{"compound": "AuAl5Po8", "space_group": "#111", "method": "r2SCAN+rVV10", "total magnetic moment per atom [Bohr magnetons per atom]": 0.00}
{"compound": "RbCaF3", "space_group": "Pm-3m", "method": "DFT (PBE)", "total magnetic moment per atom [Bohr magnetons per atom]": 0.00}
{"compound": "Ba2DyGaS5", "space_group": "#36", "method": "DFT (PBE)", "remark": "4f moments left out", "total magnetic moment per atom [Bohr magnetons per atom]": 0.00}
{"compound": "RuPdP", "space_group": "F-43m", "method": "DFT (r2SCAN)", "total magnetic moment per atom [Bohr magnetons per atom]": 0.00}